According to PBE, a free-standing 2D crystal of In₃AlGa₂S₆ (remark: doubtful) has an EA of 4.28 eV.

At the r2SCAN level, a free-standing 2D crystal of HfZrP₂ICl shows an EA of 4.44 eV.

According to PBEsol, a (010)-oriented surface of In₃AlGaP₅ (space group Cm, No. 8) (4.0 Å film) has an EA of 3.72 eV.

According to PBEsol, a (11-20)-oriented surface of LiCuHBr (space group R3m, No. 160) (5.6 Å film) has an EA of 2.88 eV.

At the PBEsol level, the (001) surface of Rb2CaH4 (space group I4/mmm) (21.9 Å film) shows an EA of 1.04 eV.

At the PBE+D4 level, a (11-20)-oriented surface of InGa₂AsSb₂ (space group P3m1, No. 156) (4.3 Å film) shows an EA of 3.65 eV.

At the r2SCAN level, a (010)-oriented surface of Sc₃Al₂N₅ (space group Immm, No. 71) (8.9 Å film) shows an EA of 2.77 eV.

According to PBE+D3(BJ), a (010)-oriented surface of SnGeO₄ (space group P2₁2₁2, No. 18) (5.1 Å film) has an EA of 6.46 eV.

According to HSEsol, a free-standing 2D crystal of GeBiSbTe₄ (space group R3m, No. 160) (2 layers) (remark: doubtful) has an EA of 4.36 eV.

At the PBE0 level, a (11-20)-oriented surface of rhombohedral cadmium metastannate (11.0 Å film) shows an EA of 4.87 eV.

At the PBE0@PBE level, a (010)-oriented surface of Ga₂AlNP₂ (space group Cm, No. 8) (7.3 Å film) shows an EA of 3.17 eV.

According to LAK, the (0001) surface of Ag3AuS2 (space group R32) (5.5 Å film) has an EA of 4.82 eV.

At the LDA+SOC level, a free-standing 2D crystal of zirconium triselenide (space group P2₁/m, No. 11) (2 layers) shows an EA of 5.15 eV.

At the PBE level, a (11-20)-oriented surface of WZ aluminum arsenide (4.0 Å film) shows an EA of 3.68 eV. In the lab, AlAs (zincblende, F-43m) shows an electron affinity of 3.51 eV (298 K).

At the PBE+D3(BJ) level, a free-standing 2D crystal of GdYBr₆ (space group C2, No. 5) (2 layers) shows an EA of 5.11 eV.

At the HSE06@PBE level, a (010)-oriented surface of Li₃AlGa₂S₃Se₃ (space group Cm, No. 8) (11.0 Å film) shows an EA of 3.30 eV.

At the PBE level, the (100) surface of SnGeSi (space group Imm2) (6.2 Å film, hydrogen-capped) shows an EA of 3.37 eV.

At the PBEsol level, a (010)-oriented surface of dicopper tin trisulfide (space group Cc, No. 9) (11.4 Å film) shows an EA of 4.85 eV.

At the PBE+D3(BJ) level, a free-standing 2D crystal of HfZrS₂Se₂ (space group P2/m, No. 10) (1 layer) shows an EA of 5.20 eV.

According to PBE, a (010)-oriented surface of double perovskite LiLa₂TaO₆ (11.5 Å film) has an EA of 2.05 eV.

At the r2SCAN level, a (111)-oriented surface of cuprite cuprous oxide (7.2 Å film) shows an EA of 4.13 eV. As measured, Cu2O (Pn-3m) has an electron affinity of 3.1 eV (approximate value).

According to HSEsol, a (11-20)-oriented surface of InGaSb₂ (space group P3m1, No. 156) (4.5 Å film) has an EA of 3.66 eV.

According to WC, a (001)-oriented surface of GeSiN₂O (space group P2₁, No. 4) (4.8 Å film) has an EA of 3.90 eV.

At the PBEsol level, the (11-20) surface of CdZnSe2 (space group R3m) (6.2 Å film) shows an EA of 4.00 eV.